DFT results

GaN by HSE06 => bulk modulus 195 GPa [observed: bulk modulus = 188 GPa (hexagonal)]
Ag2InGaO4 (P2/c), 2:2 superlattice by SevenNet-l3i5 (machine-learned potential) => bulk modulus 118 GPa
HfZrCu2Sn4 (P4mm) by PET-OMat-S (machine-learned potential) => bulk modulus 92 GPa
RhPt2Al2 (Cmmm) by PET-OMat-S (machine-learned potential) => bulk modulus 178 GPa
Mg2RuAg (P4/mmm) by PBEsol => bulk modulus 104 GPa
MoPt2-type VPt2 (Immm) by r2SCAN => bulk modulus 270 GPa
ordered Cd0.5Hg0.5As2 (F222) by PET-OMAD-S (machine-learned potential) => bulk modulus 40 GPa
FrKAgAuTe2 (P3m1), 1:1 superlattice by PET-MAD-S 1.6 (machine-learned potential) => bulk modulus 19 GPa
HfTiGe (P4/mbm), 1:1 superlattice by PET-OMat-S (machine-learned potential) => bulk modulus 130 GPa
ZnCdSe2 (P3m1), 3 + 3 superlattice by PBEsol => bulk modulus 57 GPa
Au2InSn (P-6m2), 3:3 superlattice by r2SCAN (remark: doubtful: differences from other cells or methods may come from unequal k-meshes, smearings or other settings) => bulk modulus 86 GPa
Mo6AlPt (Pm-3), 1:1 superlattice by PET-MAD-S 1.6 (machine-learned potential) => bulk modulus 218 GPa
AgCu2I2Br2 (Cmm2), 1:1 superlattice by PET-MAD-S 1.6 (machine-learned potential) => bulk modulus 21 GPa
Eu2Li2Te2HF (P21/m), 2 + 2 superlattice by PBEsol => bulk modulus 42 GPa
Ti2Ta2Ru2Co3Ni3 (R3m), 1:1 superlattice by MACE-MPA-0 (machine-learned potential) => bulk modulus 214 GPa
SrRhNiSb2 (P4/nmm) by SevenNet-l3i5 (machine-learned potential) => bulk modulus 86 GPa